Calculated properties

Rh₂Pt₉Au [P4/mmm], Ag(Rh) center, 1 in 4
functional: MACE-MPA-0 (machine-learned potential)
ΔE_sub: 0.17 eV

CaLa₂Ag₆ [P6/mmm], Zr(La) center, 1 in 6
functional: GGA-PBEsol
ΔE_sub: 1.05 eV

C15 TiCo2 [Fd-3m], Ag substituting for Ti, 1 in 16
functional: r2SCAN meta-GGA
remark: doubtful: it includes the strain energy of another functional's geometry
ΔE_sub: 1.66 eV

zinc-blende InAs [F-43m], W substituting for In, 1 in 16
functional: r2SCAN meta-GGA
ΔE_sub: 3.38 eV

fergusonite GdTaO₄ [C2/c], Re(Ta) center, 1 in 4
functional: GGA-PBEsol
ΔE_sub: 5.82 eV

β-B₃Si, Br(B) center (site 4 of 4), 1 in 48
functional: GGA-PBEsol
ΔE_sub: 6.43 eV

L12 TaRh3 [Pm-3m], Sn substituting for Rh, 1 in 24
functional: r²SCAN+rVV10
ΔE_sub: 0.49 eV

Zn₂WO₄ [C2/c], Ag(Zn) center, 1 in 8
functional: HSE06 hybrid DFT
ΔE_sub: 1.29 eV

Y₂ZrInC [P4/mmm], Ag(In) center, 1 in 6
functional: GGA-PBEsol
ΔE_sub: 1.55 eV

OsHCl₆ [C2/m], Mn(Os) center, 1 in 4
functional: r²SCAN+rVV10
ΔE_sub: -1.56 eV

Na₂Ga₂GeS₆ [Fdd2], Si(Ge) center, 1 in 4
functional: r²SCAN+rVV10
remark: doubtful: it includes the strain energy of another functional's geometry
ΔE_sub: -1.11 eV

Nb2AlC MAX phase [P63/mmc], Pt substituting for Al, 1 in 8
functional: PET-OMAD-S (machine-learned potential)
ΔE_sub: -0.18 eV

ordered Hf₀.₇₅Ti₀.₂₅Al₂ [R3m], Zr(Ti) center, 1 in 4
functional: r²SCAN+D3(BJ)+SOC
remark: doubtful: it includes the strain energy of another functional's geometry
ΔE_sub: -0.68 eV

wolframite-type MgWO₄ [P2/c], Se(W) center, 1 in 8
functional: HSE06 hybrid DFT
ΔE_sub: 7.34 eV

Zr₄GaSi [I422], Al(Ga) center, 1 in 4
functional: MACE-MPA-0 (machine-learned potential)
ΔE_sub: 0.42 eV

Hf₂Ge [I4/mcm], Sb(Ge) center, 1 in 8
functional: r2SCAN meta-GGA
ΔE_sub: 0.83 eV

V₃Mn₂Fe [P4/mmm], Cr(Mn) center, 1 in 8
functional: r2SCAN meta-GGA
remark: doubtful
ΔE_sub: 0.41 eV

SnGe3Si10 [R3m], P substituting for Si (site 7 of 10), 1 in 30
functional: GGA-PBEsol
ΔE_sub: 0.23 eV

YB₆ [Pm-3m], Nb(Y) center, 1 in 8
functional: GGA-PBEsol
ΔE_sub: 3.93 eV

Ti₂ZnN MAX phase, Cr(Zn) center, 1 in 8
functional: MACE-MPA-0 (machine-learned potential)
ΔE_sub: 1.34 eV

TiSe [P-6m2], Te(Se) center, 1 in 18
functional: optB88-vdW
remark: doubtful: it includes the strain energy of another functional's geometry
ΔE_sub: 1.36 eV

KLaS2 [R-3m], Ti substituting for La, 1 in 7
functional: r²SCAN+rVV10
ΔE_sub: 3.19 eV

SrLaRh₂N₂ [P-4m2], O(N) center, 1 in 8
functional: HSE06 hybrid DFT
ΔE_sub: -2.08 eV

TiV₄W [F-43m], Nb(W) center, 1 in 4
functional: r2SCAN meta-GGA
ΔE_sub: 0.31 eV